Simulation summary

Within r2SCAN ΔSCF, a Ga atom (with a share of the trapped electrons; neighbours O at 1.90, 1.93 and 1.96 Å; nearest metal Ga at 2.42 Å; 1.24 Å from the defect) at an O vacancy (charge 0; the missing O was bonded to 3 Ga; nearest metals Ga at 1.2 Å, Ga at 1.7 Å, Ga at 3.0 Å, Zn at 3.1 Å and Ga at 3.5 Å) in amorphous InGaZnO_x (In/Ga/Zn molar ratio 1/4/1) (remark: not checked against measurements; a learned potential made the glass) is found to have a Ga 2p core-level binding energy shift relative to the Ga average in the defect-free film of -0.35 eV.
Within DFT-HSE06, a substitutional Ni impurity at the B site (Ni_B) in cubic BN (charge +1, spin 1, about Cs symmetry, nucleus: B with 4 N at 1.55 to 1.56 Å, 2.63 Å from the atom with the most spin, mean of 3 alike) (remark: in a test radical the isotropic part was over 25% off the all-electron value) is found to have an A(¹¹B) principal value (smallest in magnitude) of 2.57 MHz, an intermediate-magnitude principal value of the ¹¹B hyperfine tensor of 2.75 MHz, a ¹¹B principal hyperfine component Azz (largest in magnitude) of 5.56 MHz and a core-polarization contribution to the ¹¹B isotropic hyperfine coupling constant of -0.20 MHz.
the V_O+H complex in a-InLaO with In:La = 5:1 (mean over sites) was studied in HISS + transition-state theory with r2SCAN prefactors (remark: a learned potential made the glass; not checked against measurements; in r2SCAN it would probably ionise first at some sites), where its log10(k/s⁻¹) of the lowest-barrier metal-to-metal H hop at 100 °C, q = +1 equals -19.8, its log10(k/s⁻¹) of the lowest-barrier metal-to-metal H hop at 250 °C, q = +1 equals -10.3 and its log10(k/s⁻¹) of the lowest-barrier metal-to-metal H hop at 400 °C, q = +1 equals -5.0.
A substitutional Rh impurity at the Sc site (Rh_Sc) in C-type Sc2O3 (on the 8a site with 6 O neighbours at a mean 2.12 Å) was studied in r2SCAN with HSE06 band edges, where its zero-phonon energy for electron capture at a centre of charge +1 equals 3.89 eV, its relaxation energy E_rel (electron capture, initial charge +1) equals 0.74 eV, its mean phonon energy ħω for electron capture at q = +1 equals 75 meV, its lower limit of the Huang-Rhys parameter for electron capture at q = +1 equals 9.8, its classical energy barrier to non-radiative electron capture by the defect in charge state +1 equals 3.35 eV and its emission FWHM at 300 K for electron capture in charge state +1 equals 0.59 eV.
Within DFT-r2SCAN, an O atom (bonded to 1 In, 1 Ga and 1 Zn; 2.65 Å from the defect) at an O vacancy holding one H (charge -1; as H on metal; the missing O was bonded to 1 In, 1 Ga and 1 Zn; nearest metals Ga at 1.8 Å, Zn at 1.9 Å, Zn at 2.5 Å, In at 2.7 Å and Ga at 3.6 Å) in amorphous InGaZnO_x (In/Ga/Zn molar ratio 2/1/2) (remark: such values missed their lab check; a learned potential made the glass; it may ionize in a larger cell; metals trap two of the electrons, and in HSE06 such forms are almost never as stable as charge +1) is found to have a nuclear quadrupole coupling constant C_Q of ¹⁷O of 5.39 MHz and a η (EFG) of 0.51.
O interstitial near the amorphous HfO2/amorphous InGa3Zn2O8 interface (0.3 Å into the amorphous InGa3Zn2O8 from interface 1, bonded to 1 O + 2 Zn at charge +1, bonded to 2 Hf + 2 Zn at charge -2) was studied in DFT-HSE06 (remark: one site in one model; this method missed its lab check), where its one third of the trace of the 17O hyperfine tensor A, atom with the most spin, charge state -1 equals -65.6 MHz.
Within optB88-vdW//rev-vdW-DF2, SiH3N(CH3)2 adsorbed on Si-terminated PtSi(011) (axes b < a < c) with 17.7 Pt per nm² adsorbed beforehand (1.58 nm² cell) (remark: the same calculation in rev-vdW-DF2 missed its lab check on clean surfaces; an adsorbed state may be short-lived; it may split as it lands) is found to have an adsorption energy (negative values indicate binding) of -1.34 eV and a coverage-induced change in adsorption energy from the clean surface (positive if weaker) of 0.08 eV.
Within DFT-r2SCAN, an added Ga atom in a-La2O3 (mean over cells' lowest sites) (remark: not checked against measurements; a learned potential made the glass; charge or spin leaves the guest in some cells; a charge between them is left out, as it didn't stay on the guest) is found to have a (+3/+1) level relative to the valence band maximum of 2.62 eV.
gaseous SiFBr3 (name: tribromofluorosilane) was studied in G0W0@ωB97X-D3(BJ)//ωB97X-D3(BJ), where its IE of occupied level 7, numbered from the top with degenerate levels merged equals 16.8 eV and its IE of occupied level 8, numbered from the top with degenerate levels merged equals 19.2 eV.
Within LAK on r2SCAN geometries, an O atom (bonded to 4 Zn; 3.24 Å from the defect) at an O vacancy holding two H (charge 0; as two H on metals; the missing O was bonded to 4 Zn; nearest metals Zn at 1.6 Å, Zn at 2.1 Å, Zn at 2.1 Å, Zn at 2.7 Å and Zn at 3.5 Å) in amorphous Ga-Zn oxide (Ga:Zn = 1:5) (remark: such values missed their lab check; a learned potential made the glass; includes a lasting rearrangement of the glass) is found to have a nuclear quadrupole coupling constant C_Q of ¹⁷O of 0.98 MHz.
EtOH adsorbed on bare 4H-SiC(11-20) (coverage 0.93 per nm², reacted: split into C2H5O (on Si) and H (on C), 1 O-H bond opened) was studied in rev-vdW-DF2//r2SCAN+rVV10 (remark: the same calculation in r2SCAN+rVV10 missed its lab check; other products may be lower), where its reaction energy for chemisorption from the gas, with reaction at the surface (negative = exothermic) equals -3.36 eV.
Ir(hfac)(CO)2 adsorbed on Ir(100) (hfac: hexafluoroacetylacetonate) was studied in rev-vdW-DF2 (remark: this method missed its lab check on binding energies), where its harmonic Gibbs free energy of adsorption at 10 Pa and 200 °C equals -2.08 eV, its harmonic Gibbs free energy of adsorption at 10 Pa and 300 °C equals -1.78 eV and its harmonic Gibbs free energy of adsorption at 10 Pa and 400 °C equals -1.48 eV.
Within HSE06 on r2SCAN geometries, an O atom (bonded to 2 In and 2 Zn; to 1 In and 3 Zn without the defect; 2.29 Å from the defect) at an O vacancy with one H 2.7 Å away (charge -1; as H on metal; the missing O was bonded to 1 In and 3 Zn; the metals nearest to the vacant site are Zn at 1.6 Å, Zn at 1.8 Å, In at 2.0 Å, Zn at 2.2 Å and Zn at 3.1 Å) in amorphous InGaZnO_x (In/Ga/Zn molar ratio 5/1/6) (remark: such values missed their lab check; a learned potential made the glass; it may ionize in a larger cell; metals trap two of the electrons, and in HSE06 such forms are almost never as stable as charge +1) is found to have a nuclear quadrupole coupling constant C_Q of ¹⁷O of 2.99 MHz.
Within PBEsol ΔSCF on HSE06 geometries, a Ge atom (bonded to 2 Si at 2.36 to 2.37 Å and 2 Ge at 2.39 to 2.42 Å; 2.7 Å from the defect's centre; 7.8 Å into the Si0.5Ge0.5 from the interface) at interstitial H (charge -1; 7.9 Å into the Si0.5Ge0.5 from the interface) in a stack of SiO2 on Si0.5Ge0.5(001) strained to Si (remark: atoms' shifts narrowly missed their lab check; one small model of the interface; the alloy is an ordered stand-in) is found to have a defect-induced shift in the Ge 2p binding energy of the same atom of -0.40 eV, a contribution of initial-state effects to the germanium 2p XPS shift compared with the same atom without the defect of -0.36 eV and a final-state (screening) contribution to the Ge 2p binding energy shift relative to the same atom in the defect-free structure of -0.04 eV.
The C–Sn complex (C_O–Sn_Si) in alpha-quartz SiO2 (in its lowest form at each charge) was studied in DFT-r2SCAN (remark: not checked against measurements), where its relaxation volume of the defect with charge -1, electron chemical potential at the VBM equals 24.8 Å3 and its relaxation volume (charge state -1, electron reservoir at the CBM) equals 9.9 Å3.
Li on In's site in InAl3P4 (space group P-43m) (an ordered alloy) was studied in DFT-r2SCAN (remark: the spin is unsure; this charge state isn't settled), where its Li site-projected magnetic moment inside the PAW augmentation sphere, defect charge 0 equals 0.04 Bohr magnetons.
Within PBEsol on HSE06 geometries, the Te–vacancy complex (Te_P–V_Ga) in cubic GaP (charge -1, spin 1/2, about Cs symmetry, nucleus: P with 4 Ga at 2.36 to 2.38 Å, 3.79 Å from the atom with the most spin) (remark: the isotropic part lacks core polarization; in a test radical the isotropic part was over 25% off the all-electron value) is found to have an isotropic hfcc a(³¹P) of 31.4 MHz and a b(³¹P) (A∥ = a + 2b) of 14.4 MHz.
one Zr adatom at the A step of Pt(111), the step with a square microfacet was studied in transition-state theory on r2SCAN+rVV10 with PBEsol's prefactor (remark: this method missed its lab check on barriers; the adatom is metastable, as it's lower once it enters or rearranges the surface; the program warned about an electronic state; the slab's magnetism may be an artefact), where its rate constant k(25 °C) per path for descent of the step by hopping equals 0.00011 s⁻¹, its rate constant k(100 °C) per path for descent of the step by hopping equals 0.21 s⁻¹, its rate constant k(250 °C) per path for descent of the step by hopping equals 1200 s⁻¹ and its rate constant k(400 °C) per path for descent of the step by hopping equals 140000 s⁻¹.
A C atom (bonded to H and 2 C, and to W of the surface; C-C 1.49 to 1.50 Å, C-surface W 2.36 Å) of intact adsorbed RuCp2 on bare W(110) surface (coverage 0.88 per nm²) was studied in r2SCAN ΔSCF on r2SCAN+rVV10 geometries (remark: not checked against measurements; partly dissociated, with a bond stretched by over 18%), where its work-function-corrected C 1s BE shift (adsorbate-free surface Φ added) relative to C bonded to H, 2 C and Ru in gas-phase Ru(C5H5)2 equals -0.90 eV, its initial-state part of the C 1s shift (relative to C bonded to H, 2 C and Ru in gaseous RuCp2, after adding the adsorbate-free surface's work function) equals 1.78 eV and its final-state (screening) part of the C 1s shift (relative to C bonded to H, 2 C and Ru in gaseous RuCp2, after adding the adsorbate-free surface's work function) equals -2.68 eV.
Within HSE06 on r2SCAN geometries, an In atom (bonded to 6 O; 3.75 Å from the defect) at an O vacancy with one H 3.4 Å away (charge -1; as H on metal; the missing O was bonded to 3 In and 1 Zn; the metals nearest to the vacant site are Ga at 1.6 Å, In at 1.7 Å, In at 2.4 Å, Zn at 3.0 Å and In at 3.6 Å) in amorphous InGaZnO_x (In/Ga/Zn molar ratio 2/1/1) (remark: such values missed their lab check, which had only other elements; a learned potential made the glass; metals trap two of the electrons, and in HSE06 such forms are almost never as stable as charge +1; the sign means little, as η is near 1) is found to have a ¹¹⁵In NMR quadrupolar coupling parameter C_Q of 148 MHz.
Within HSE06 ΔSCF on r2SCAN geometries, the Hf–vacancy complex (Hf_Al–V_O) in alpha-Al2O3 (charge +1, atom: O with 3 Al at 1.86 to 1.99 Å and 1 Hf at 1.99 Å, 2.0 Å from the defect) (remark: such values missed their lab check) is found to have an O 1s core-electron binding energy shift (ΔCEBE) relative to the pristine lattice of 0.64 eV.
CH3OH on Ru(10-15) + 2.4 Me-amd/nm² precoverage (1.69 nm² cell, Me-amd: N,N'-dimethylacetamidinate) was studied in rev-vdW-DF2, where its Bader charge on the adsorbate (net) equals -0.02 e, its ΔΦ_ads equals -0.08 eV and its highest unscaled harmonic adsorbate frequency ω_max equals 3256 cm⁻¹.
Within rev-vdW-DF2, the reaction TiCpCl3* → TiCl3* + (Cp)* on Al-terminated Al3Ti(110) precovered with 2.9 CH3CH(CH2)CH3 per nm² (1.4 nm² cell) (remark: this method missed its lab check on clean surfaces' barriers; the program warned about an electronic state; the barrier may be too high, as the path starts above the reactants' lowest state; the layer rearranges into a higher form than its reference, and a lower one may exist; the search may have missed a lower arrangement of the layer) is found to have an activation energy (Ea) relative to the adsorbed reactant state of 1.72 eV.
A substitutional Mo impurity at the Ga site (Mo_Ga) in zinc-blende GaAs (space group F-43m) (net spin 1 μB at charge 0 and 0 μB at charge -1) was studied in r2SCAN + one-dimensional multiphonon theory with HSE06 coupling (remark: the spin is unsure; one charge would lose its carrier to a band; other routes probably dominate; depends on where the coupling is taken; such values missed their lab check badly, and real capture can be far faster), where its electron trapping cross-section at 300 K, direct multiphonon mechanism, trap charge 0 before capture equals 1.2e-22 cm².
Within r2SCAN+rVV10, a single Pb adatom on Si(100)-(2×1), with one Cl on each dimer atom (remark: the adatom is metastable, as it's lower once it enters or rearranges the surface; may depend on the cell and k-mesh) is found to have a shortest distance to an Cl atom at the most stable adsorption site of 2.92 Å, a zad − z_top(clean) at the lowest-energy site of -0.03 Å, a Bader charge at the lowest-energy site of 0.81 e and an abs(ms) of the adatom from Hirshfeld partitioning, lowest-energy adsorption site of 0.64 Bohr magnetons.
Within rev-vdW-DF2 with spin-orbit coupling, monolayer WS2 on a polar monolayer of α-In2Se3 (√7×√7 on 2×2 cells, rotated by 19°, the polar layer strained to fit, the polar layer's dipole towards WS2, which lies on its fourfold side) (remark: not checked against measurements) is found to have a valence band maximum relative to the vacuum above (at 0.82 of the way from Γ to M in the supercell's folded zone) of -5.512 eV, a VBM weight on layer 1 from the bottom of 100 %, a VBM weight on layer 2 from the bottom of 0.00 %, a conduction band minimum at the supercell Γ point relative to the vacuum level above of -4.761 eV, a fraction of the CBM state localized on layer 1 from the bottom of 88 % and a fraction of the CBM state localized on layer 2 from the bottom of 12 %.
An O atom (neighbours Zn at 1.83 Å (which has 3 O), Zn at 1.96 Å (4 O), Zn at 2.02 Å (4 O), In at 2.40 Å (6 O); 2.82 Å from the defect) at an O vacancy (charge +2; the missing O was bonded to 1 Ga and 3 Zn; nearest metals Zn at 2.2 Å, Ga at 2.2 Å, Zn at 2.2 Å, Zn at 2.6 Å and Ga at 3.2 Å) in amorphous InGaZnO_x (In/Ga/Zn molar ratio 2/1/3) (1 eV broadening, energy scale calibrated to ZnO's measured peak) was studied in LAK with a full core hole on r2SCAN geometries (remark: such values missed their lab check; a learned potential made the glass; includes a lasting rearrangement of the glass), where its oxygen K-edge absorption peak energy (5th of 6 peaks) equals 543.8 eV and its oxygen K-edge absorption peak energy (6th of 6 peaks) equals 546.1 eV.
The Ca–Hf complex (Ca_Ga–Hf_Ga) in monoclinic Ga2O3 (charge +1, spin 1/2, on the Ga site with 6 O at a mean 2.00 Å and the Ga site with 6 O at a mean 2.00 Å, about C1 symmetry, nucleus: Ca with 6 O at 2.15 to 2.31 Å, part of the defect, 2.29 Å from the atom with the most spin) was studied in DFT-HSE06 (remark: the isotropic part lacks core polarization), where its a_iso for calcium-43 equals 2.31 MHz and its anisotropic ⁴³Ca hyperfine constant b (A∥ = a + 2b) equals -0.43 MHz.
Within DFT-r2SCAN, decohesion at a (111) layer of zinc atoms substituting for rhodium in Rh (space group Fm-3m) (4.0 Zn per nm² or 1 per 4 primitive cells of the plane, neutral cell, cut between atomic planes 2.19 Å apart) (remark: r2SCAN probably overstates the clean faces' magnetism) is found to have an unrelaxed cleavage energy at full separation of 4.378 J/m^2.
Within PBEsol on HSE06 geometries, the N–Si complex (N_C–Si_C) in diamond (C) (charge 0, spin 1/2, about Cs symmetry, nucleus: N with 2 C at 1.44 Å and 1 Si at 1.65 Å, part of the defect, 2.04 Å from the atom with the most spin) is found to have an a_iso(¹⁴N) of 86.3 MHz, a dipolar hyperfine coupling T of ¹⁴N (A∥ = A_iso + 2T) of 9.66 MHz and a site spin magnetisation (Voronoi-cell integration) of 0.179 electrons.
A Si dangling bond (backed by two Si and one Ge, a centre of the Pb family) near the interface of SiO2 on biaxially strained Si0.75Ge0.25(001) (in-plane lattice constant of Si) (0.9 Å into the Si0.75Ge0.25 from interface 1, total charge 0, reaction: Si-F + H2O → Si-OH + HF) was studied in HISS + transition-state theory with a kT/h prefactor (remark: one path at one site in one model; the reactants have a lower arrangement; not checked against measurements), where its log10(kf/s⁻¹) with zero-point energy correction at 125 °C equals 2.2 and its log10(kf/s⁻¹) with zero-point energy correction at 400 °C equals 6.8.
Fe migration by the vacancy mechanism in ZrSi2 (space group Cmcm) (on Zr's site, paired with a vacancy of Zr, axes c < a < b, rich limits set by the pure elements or spontaneous vacancies, ignoring other compounds) was studied in optB86b-vdW on r2SCAN geometries (remark: the same calculation in r2SCAN missed its lab check; may not be converged with the cell's size; diffusion in real samples may be far faster), where its Q with thermal equilibrium vacancies (Zr-rich limit) equals 6.24 eV and its Q with thermal equilibrium vacancies (Si-rich limit) equals 4.23 eV.